First-principles data

Calculations on K2NaAgF4 (P2/m) with r²SCAN yield a density of states effective mass for electrons of 0.61 m₀, a 300 K effective density of conduction-band states N_C of 1.2e+19 per cm³, an energy distance from the lowest conduction band to the next of 3.77 eV, a hole effective mass of 15 m₀, a valence-band density-of-states effective mass of 17 m₀ and a VB effective density of states at 300 K of 1.7e+21 per cm³. Calculations on Ba2CuMo2F14 (C2/c) with r2SCAN+U yield a modulus of the copper nuclear quadrupole coupling e²Qq/h of 73.3 MHz, a max. NQR freq. (Cu) of 36.8 MHz, a principal component of the electric field gradient at the molybdenum site of -10.8 ×10²¹ V/m², an EFG asymmetry (Mo) of 0.48, a modulus of the molybdenum nuclear quadrupole coupling e²Qq/h of 5.73 MHz and a max. NQR freq. (Mo) of 1.65 MHz.